formula; space group; system; functional; remark; result
clean Co(0001) surface; -; band of the symmetric C-H stretch of CH2 bonded to C and S (one mode per cell) at the reacting site after the step EtSH → SEt* + H* (EtSH dissociates at a bond to H), cell area 0.8 nm²; r2SCAN+rVV10; "such values missed their lab check in r2SCAN+rVV10; the product may have lower forms"; "harmonic vibrational frequency 3043 cm-1; Morse-estimated fundamental ν_01 2911 cm-1; harmonic wavenumber after deuteration (H → D) 2210 cm-1"
Al3Sc; No. 221; Nb atom occupying an Al lattice site; r²SCAN; not checked against measurements; solution energy of Nb relative to bulk Nb and bulk Al 0.98 eV